1. an O vacancy near the interface of monoclinic HfO2(001) on amorphous SiO2, 0.8 Å into the monoclinic HfO2 from interface 2: HSE (remark: one site in one model; the defect moves or rebonds away from this site; this method missed its lab check) E_t − E_V (+2/0, m-HfO₂) 4.39 eV
2. In-Ga-Zn oxide (amorphous, 1:2:1 metal atomic ratio), O atom (bonded to 2 In and 1 Ga at 1.86 to 2.09 Å), no defects, quench #8: LAK on r2SCAN geometries (remark: such values missed their lab check; a learned potential made the glass; the sign means little, as η is near 1) ¹⁷O C_Q -4.55 MHz